Formula  System  Functional  Remark  Result
adsorbed HCp on the (110) surface of CoSi2 terminated by both cobalt and silicon  -  RPBE//rev-vdW-DF2  the same calculation in rev-vdW-DF2 missed its lab check  surface binding energy of the adsorbate, Eb (negative if bound) -0.40 eV; formation energy (reference species: CH4(g), H2(g)) 6.10 eV
AlHCl2 adsorbed on Mo(110)  -  optB88-vdW//rev-vdW-DF2  the same calculation in rev-vdW-DF2 missed its lab check; some starts fell apart, so it may be short-lived  surface binding energy of the adsorbate, Eb (negative if bound) -2.54 eV; E_f [reference phases: Al(s), HCl(g), H2(g)] -4.45 eV
TiCl4 on H-terminated Ge(110), all top-layer Ge dangling bonds capped by H  coverage 0.74 × 10¹⁴ cm⁻², molecular state  ωB97M-V//r²SCAN+rVV10  not checked against measurements  adsorption energy, negative when adsorption is favourable -0.40 eV
Hf(NEtMe)4 adsorbed on bare Si(100), with buckled dimers (p(2×2))  coverage 0.42 per nm², intact  r²SCAN+rVV10  this method missed its lab check  adsorption energy, negative when adsorption is favourable -4.14 eV
Ta(NMe2)5 adsorbed on amorphous HfO2 with 6.7 OH per nm²  coverage 0.84 × 10¹⁴ cm⁻², molecular state  ωB97M-V//r²SCAN+rVV10  not checked against measurements; one small patch, and a learned potential made the glass; a bond of the surface opens  adsorption energy, negative when adsorption is favourable -1.84 eV
atomic H adsorbed on β-Si3N4(0001) with 6.0 Si-H and 6.0 NH per nm²  coverage 0.67 per nm²  RPBE-D3//r²SCAN+rVV10  not checked against measurements  adsorption energy, negative when adsorption is favourable -0.09 eV; adsorption energy per half H2 molecule consumed, free H2 as reference 2.20 eV
WOCl4 adsorbed on the clean C54 TiSi2(001) surface  coverage 0.64 × 10¹⁴ cm⁻², molecular state  optB88-vdW  not checked against measurements; the thin slab distorts; the surface is metastable, as it has a lower form  adsorption energy, negative when adsorption is favourable -5.63 eV
HCl/4H-SiC(11-20) (bare)  coverage 0.93 × 10¹⁴ cm⁻², molecular state  HSE06-D3//r²SCAN+rVV10  the same calculation in r2SCAN+rVV10 missed its lab check; at best metastable, as a reacted form is lower in r2SCAN+rVV10  adsorption energy, negative when adsorption is favourable -0.57 eV
Ti(OiPr)4 adsorbed on hydroxylated anatase TiO2(001), with 4.7 terminal OH per nm²  coverage 0.39 × 10¹⁴ cm⁻², molecular state  r²SCAN+rVV10  not checked against measurements; the real surface's reconstruction is left out  adsorption energy, negative when adsorption is favourable -1.90 eV
O2 adsorbed on NH2/NH3-terminated GaN(0001), 3 NH2 and 1 NH3 per 4 top Ga atoms  coverage 0.95 × 10¹⁴ cm⁻², molecular state  r²SCAN+rVV10  not checked against measurements; the slab has an unscreened polarization field  adsorption energy, negative when adsorption is favourable -0.13 eV
Si2Cl6 on the bare iridium (111) surface  coverage 0.98 × 10¹⁴ cm⁻², molecular state  r²SCAN+rVV10  this method missed its lab check; at best metastable, as a reacted form is lower in r2SCAN+rVV10  adsorption energy, negative when adsorption is favourable -0.80 eV
ZrF4 adsorbed on the α-cristobalite SiO2 (101) surface (4.9 single silanols nm⁻²)  coverage 0.61 × 10¹⁴ cm⁻², molecular state  rev-vdW-DF2//r²SCAN+rVV10  the same calculation in r2SCAN+rVV10 missed its lab check  adsorption energy, negative when adsorption is favourable -1.30 eV